First-principles data

Formula  Case  Method  Remark  Electron affinity [eV]
InSb3Se3Te3  sheet  PBE+D3  doubtful  4.77